With HSE06, we obtain for Ge_2O≡Ge dangling bond near the Ge(001)/Al2O3 interface (0.3 Å into the Ge from interface 2, the lower (001) face of Ge against Al2O3, total charge 0, reaction: Ge• + H2 → Ge-H + H) (remark: one path at one site in one model; the released atom ends up bonded, not free; an end point may not be fully relaxed; not checked against measurements) an energy change from the isolated neutral dangling bond and gaseous H2 to the final state of 0.59 eV and a ΔE(∞), reactants and products each at infinite separation of 1.65 eV.